First-principles data

1. RuCuAl4 (P4/mmm): vdW-DF-cx (remark: doubtful: the k-mesh, or the interpolation on it, may be too coarse) density of states within about 0.2 eV of the Fermi energy 0.343 states/eV per atom
2. niobium diselenide, nanosheet, -2.4% biaxial strain in its plane: GGA-PBEsol density of states within about 0.2 eV of the Fermi energy 0.877 states/eV per atom, strain energy E_s 16.70 meV per atom, average in-plane stress (tensile positive) -3.259 N/m
3. hcp magnesium, +1.5% biaxial strain in the (10-10) plane: GGA-PBE density of states within about 0.2 eV of the Fermi energy 0.412 states/eV per atom, strain energy E_s 2.753 meV per atom, ⟨σ_∥⟩ (tension positive) 0.992 GPa
4. TaTiGe2Si2 (#22), on the lattice of ZrTiGe2Si2: GGA-PBE density of states within about 0.2 eV of the Fermi energy 0.344 states/eV per atom
5. TiReS4 (#187), at 1 GPa: GGA-PBE density of states within about 0.2 eV of the Fermi energy 0.723 states/eV per atom
6. vanadium disulfide, nanosheet, +0.75% uniaxial strain along a shortest lattice vector: GGA-PBEsol density of states within about 0.2 eV of the Fermi energy 0.544 states/eV per atom, spin polarization near the Fermi level -12.99 %, largest local magnetic moment (spin contribution) 0.695 μ_B, strain energy E_s 0.346 meV per atom, uniaxial stress as force per unit width (positive for tension) 0.697 N/m
7. Pd2GeSi (#31), +1.5% uniaxial strain along [001]: GGA-PBEsol density of states within about 0.2 eV of the Fermi energy 0.267 states/eV per atom, strain energy E_s 0.863 meV per atom, uniaxial normal stress (compression negative) 1.500 GPa
8. Ba4AlSn3 (#25), +3.6% biaxial strain in the (001) plane, other dimensions held: RPBE density of states within about 0.2 eV of the Fermi energy 0.430 states/eV per atom, strain energy E_s 20.71 meV per atom, ⟨σ_∥⟩ (tension positive) 2.081 GPa